We ran r2SCAN on Ta diffusion in the Σ9 symmetric tilt grain boundary of fcc Rh with (221) boundary plane and [11̄0] tilt axis (remark: this method missed its lab check) and found that its substitutional Ta energy relative to the most stable Ta site there is 0.00 eV, its E(Ta_Rh + V_Rh pair) − E(most stable Ta state there) is 1.40 eV and its energy penalty for Ta as an interstitial or interstitialcy relative to its most stable state there is 1.98 eV. We ran r2SCAN on Ta diffusion along the (21-31) twin boundary in hcp Ru (remark: this method missed its lab check) and found that its substitutional Ta energy relative to the most stable Ta site there is 0.00 eV, its E(Ta_Ru + V_Ru pair) − E(most stable Ta state there) is 1.05 eV and its energy penalty for Ta as an interstitial or interstitialcy relative to its most stable state there is 1.59 eV. We ran PBEsol on Ta diffusion along the coincidence interface between Ru (0001) and the Ti-terminated (111) face of TiN (matched at 16:13 surface cells, rotated by 13.9°, TiN strained by 0.3% and 0.3%) (remark: the same calculation in r2SCAN missed its lab check; an idealized interface) and found that its substitutional Ta energy relative to the most stable Ta site there is 0.00 eV and its E(Ta_Ru + V_Ru pair) − E(most stable Ta state there) is 1.74 eV.